First-principles data

1. Mg$_{3}$Cu$_{5}$ in Amm2, (010) surface plane, 6.0 Å film: LDA E$_{vac}$ − E$_{F}$ 4.2 eV
2. Ruddlesden–Popper Li$_{2}$SrNb$_{2}$O$_{7}$ in Cmcm, neutral $\mathrm{V_{O}}$ defect (site 2 of 4), 24-atom cell, from the pure elements: PBE E$_{form}$ 5.5 eV
3. fluorite-type SrCl2 in Fm-3m, (110) surface, 17.1 Å film: PBEsol ionisation energy 6.2 eV
4. WMoSe2Te2 in Pm: LDA (remark: doubtful: the average over energy may be far from the value at the Fermi level itself, and can even change the other way) mean density of states in a window of roughly ±0.4 eV centred on E$_{F}$ 0.310 states/eV per atom
5. wurtzite AlN in P63mc, neutral Al interstitial, 48-atom cell: PBEsol (remark: doubtful: the moment doesn't fit the electron count, so bands are partly filled on this k-mesh) net spin magnetization integrated over the cell 0.853 μ_B, max. atomic spin moment m$_{s}$ 0.030 μ_B
6. AgPt$_{3}$Au$_{2}$ in C2, (100) surface plane, 7.0 Å film: r2SCAN computed bandgap 0.0 eV
7. diamond-cubic Ge in Fd-3m, (110) surface, 10.1 Å film, hydrogen-capped: PBEsol excess energy per unit surface area vs. the bulk and free H$_{2}$ molecules 0.375 J m⁻²
8. dibismuth triselenide, nanosheet: HSE06+D3(BJ) ionisation energy 6.4 eV
9. Hf$_{2}$Au in I4/mmm, neutral $\mathrm{H_{i}}$ defect, under -0.75% of biaxial strain in the (001) plane, 27-atom cell, Hf-rich: PBE (remark: doubtful: it includes the strain energy of another functional's geometry) E$_{form}$ -0.3 eV
10. Pb4SO3, sheet: PBEsol electron affinity 2.8 eV
11. PdPtS$_{2}$ in Pmm2, (110) surface plane, 9.0 Å film: PET-OMAD-S (machine-learned potential) surface formation energy 0.9 J m⁻²
12. ZrGa2-type TiAl$_{2}$, (010) surface plane, 12.1 Å film: PBEsol E$_{vac}$ − E$_{F}$ 4.3 eV
13. Bi$_{2}$Te$_{2}$S in R3m, nanosheet, 3 layers: PBE+D3(BJ) (remark: doubtful) ionisation energy 4.2 eV
14. GaVC2 in P63mc, (11-20) surface, 8.3 Å film: PBEsol surface formation energy 2.0 J m⁻²
15. B32 sodium thallide, (001) surface plane, 15.0 Å film: PBEsol E$_{vac}$ − E$_{F}$ 3.0 eV
16. LuCoMnSi$_{2}$ in I$\bar{4}$m2, $\mathrm{Y_{Lu}}$ defect, 1 in 5: r2SCAN mean density of states in a window of roughly ±0.4 eV centred on E$_{F}$ 0.533 states/eV per atom, spin polarisation near the Fermi level 20.51 %, net spin magnetization integrated over the cell 16.72 μ_B, max. atomic spin moment m$_{s}$ 2.827 μ_B